First-principles data

DFT (PBEsol) run on ZrCoSi (zirconium cobalt silicide) (Pnma), +2.4% biaxial strain in the (010) plane, other dimensions held finished: density of states N(E) averaged over approximately EF ± 0.4 eV = 0.737 states/eV per atom, E_strained − E_unstrained = 20.32 meV/atom, half-trace of the in-plane stress tensor (compression negative) = 8.915 GPa
DFT (LDA) run on CPb2Si11 (Imm2) finished: density of states N(E) averaged over approximately EF ± 0.4 eV = 0.193 states/eV per atom
vdW-DF run on intermetallic Ca4PtAg (C2/c) finished: density of states N(E) averaged over approximately EF ± 0.4 eV = 0.634 states/eV per atom
LAK run on Ru2Co3Si10 (ruthenium cobalt silicide) (R-3m) finished: density of states N(E) averaged over approximately EF ± 0.4 eV = 0.364 states/eV per atom
hybrid DFT (HSE06) run on CaMoO3 (calcium molybdenum oxide) (I4/mcm) finished: density of states N(E) averaged over approximately EF ± 0.4 eV = 0.326 states/eV per atom
DFT (PBEsol) run on AsHf6MnP (P-6), no spin finished: density of states N(E) averaged over approximately EF ± 0.4 eV = 0.826 states/eV per atom
HSEsol run on intermetallic HfRh (Pmma) finished: density of states N(E) averaged over approximately EF ± 0.4 eV = 0.517 states/eV per atom
MGGAC run on intermetallic TaNb11 (Immm) finished: density of states N(E) averaged over approximately EF ± 0.4 eV = 1.389 states/eV per atom
TM run on intermetallic MnFePt2Ni2 (P2) finished: density of states N(E) averaged over approximately EF ± 0.4 eV = 1.179 states/eV per atom, largest single-site spin moment (m_max) = 3.138 Bohr magnetons
DFT (r2SCAN) run on intermetallic TiMo2Co (Imm2), spins up-up-down-down finished: density of states N(E) averaged over approximately EF ± 0.4 eV = 0.731 states/eV per atom, largest single-site spin moment (m_max) = 1.564 Bohr magnetons
hybrid DFT (HSE06) run on BaNb5O8 (barium niobium oxide) (P4/m), -0.75% biaxial strain in the (001) plane finished: density of states N(E) averaged over approximately EF ± 0.4 eV = 0.121 states/eV per atom, E_strained − E_unstrained = 1.873 meV/atom, half-trace of the in-plane stress tensor (compression negative) = -3.299 GPa
DFT (PBEsol) run on NbVF6 (I4/mmm), +2% biaxial strain in the (110) plane, other dimensions held finished: density of states N(E) averaged over approximately EF ± 0.4 eV = 0.532 states/eV per atom, largest single-site spin moment (m_max) = 2.292 Bohr magnetons, E_strained − E_unstrained = 9.250 meV/atom, half-trace of the in-plane stress tensor (compression negative) = 4.702 GPa
BEEF-vdW run on Ti3MoCo2 (P-3m1) finished: density of states N(E) averaged over approximately EF ± 0.4 eV = 0.662 states/eV per atom, spin polarization near the Fermi level = 10.57 %, largest single-site spin moment (m_max) = 0.503 Bohr magnetons
vdW-DF-cx run on SeTeZr (P-3m1), on the lattice of PdTeSe finished: density of states N(E) averaged over approximately EF ± 0.4 eV = 0.394 states/eV per atom
rMS-RPBEl run on YRh6Ge4 (yttrium rhodium germanide) (P-6m2) finished: density of states N(E) averaged over approximately EF ± 0.4 eV = 0.419 states/eV per atom
DFT (PBEsol) run on Sr2Cu2O5 (Pbam), +2.4% uniaxial strain along [100] finished: density of states N(E) averaged over approximately EF ± 0.4 eV = 0.559 states/eV per atom, E_strained − E_unstrained = 2.812 meV/atom, axial stress under uniaxial loading (tensile positive) = 3.077 GPa